First-principles data

Compound	Case	Method	Remark	Binding energy to the surface (negative if bound) [eV]
acetic acid adsorbed on bare diamond(100), with symmetric dimers (2×1)	coverage 0.99 per nm², intact	rev-vdW-DF2//r2SCAN+rVV10	the same calculation in r2SCAN+rVV10 missed its lab check; at best metastable, as a reacted form is lower in r2SCAN+rVV10	-1.87